DFT results

## Ti2NbVO8 in Imm2, (010) face, 9.8 Å thick layer
LDA results
DOS near EF (about ±0.2 eV): 0.412 states/eV per atom
DOS spin polarization near EF: 94.74 %
largest local magnetic moment (spin contribution): 1.624 Bohr magnetons

## InGeBr3 in R-3, (10-11) surface, 12.2 Å film
v2-sregTM results
calculated direct band gap: 2.105 eV

## Ga2Al5N7 in C2/m, (100) face, 9.1 Å thick layer
r²SCAN results
remark: doubtful: the cells may differ in a second way, such as a distortion that only some of them made, so their differences needn't come from the stated change
calculated direct band gap: 2.634 eV

## NbW3S6Se2 in P3m1
rVV10 results
DOS near EF (about ±0.4 eV): 0.218 states/eV per atom

## BaAg4As2 in P42/mnm
HSE06 results
DOS near EF (about ±0.4 eV): 0.145 states/eV per atom

## MgAg12Sn3 in P4/mmm, Vac_Ag⁰ (site 1 of 5), 32-atom cell, μi = μi(pure element)
r2SCAN-L results
remark: doubtful: it includes the strain energy of another functional's geometry
E_form: 0.95 eV

## Sc3Cu3SiGe2 in P-62m, (10-10) face, 16.7 Å thick layer
LDA results
remark: doubtful: it includes the strain energy of another functional's geometry
surface energy γ: 1.98 J/m²

## Ag3Al5 in P2/m, neutral Ag vacancy (next to 6 Ag and 6 Al), 32-atom cell, Ag-rich
r²SCAN results
E_form: 0.64 eV

## BaLaNiRuO6 in I-4, (100) face, 11.1 Å thick layer
r²SCAN results
remark: doubtful: two programs disagree under PBEsol
net magnetic moment μ: 0.50 μB per atom

## MgCd2S3 in Cmc21, (100) face, 12.2 Å thick layer
r2SCAN+D3(BJ) results
surface energy γ: 0.58 J/m²

## Pt5P2 in C2/c, (001) face, 11.0 Å thick layer
PET-OMAD-S (machine-learned potential) results
surface energy γ: 1.80 J/m²

## Ru5Sn7 in I4mm, In_Sn (site 3 of 3), site fraction 1/21
PBEsol results
energy of substitution: 0.38 eV

## TiRh2Al in I4/mmm
r2SCAN+rVV10 results
formation energy from the elements: -1.07 eV per atom

## Sr2AuGe3 in Fmmm, Vac_Ge⁰ (site 2 of 2), supercell size: 24 atoms
PBEsol results
DOS near EF (about ±0.4 eV): 0.361 states/eV per atom

## CaFAt, Sb_Ca in a sheet, site fraction 1/8
PBEsol results
remark: doubtful
CBM depth below vacuum: 4.29 eV

## La3Ir8In in Cm, Ag_Ir (site 2 of 4), site fraction 1/24
PBEsol results
DOS near EF (about ±0.4 eV): 0.859 states/eV per atom